| Crystal | Symmetry | System | Theory | Remark | Result |
|---|---|---|---|---|---|
| tetragonal Zr2Zn3 | P4/mbm | neutral vacant zirconium site (VZr), 30-atom cell, Zr-rich | optB88-vdW | doubtful: it includes the strain energy of another functional's geometry | formation enthalpy 2.97 eV |
| monoclinic YAg7Al5 | C2 | gallium-for-aluminum substitution (GaAl) (next to 6 Ag and 4 Al), 1 in 10 | DFT-r2SCAN | - | a-axis lattice constant 10.66 Å; b 9.150 Å; lattice parameter c 5.359 Å; average nearest-neighbor distance at the 10-coordinate dopant site 2.816 Å; change in cell volume per atom 0.020 % |
| tetragonal In2Ga4P3As3 | P-4m2 | neutral hydrogen at an interstitial site (H_i), 24-atom cell, from the pure elements | DFT-HSE06 | doubtful: it includes the strain energy of another functional's geometry | formation enthalpy 1.83 eV |
| monoclinic In2Ga5P7 | Cm | hafnium-for-indium substitution (HfIn) (site 2 of 2), 1 in 4 | MGGAC | doubtful: the moment doesn't fit the electron count, so bands are partly filled on this k-mesh | computed maximum bandgap in the neighbourhood of the Fermi energy 1.623 eV; computed E_gap (HOMO-LUMO) 0.000 eV |